GaTa3N6 (space group R-3) / r²SCAN / magnetic moment per atom 0.0 μB/atom
SrLaMo (space group P4/nmm) / r²SCAN (remark: the magnetic order is undecided) / magnetic moment per atom 0.0 μB/atom
Y2Ni2O5 (space group P21) / r²SCAN+U / magnetic moment per atom 0.0 μB/atom
CaBi₂SiO₆ (space group P2₁2₁2₁) / r²SCAN / magnetic moment per atom 0.0 μB/atom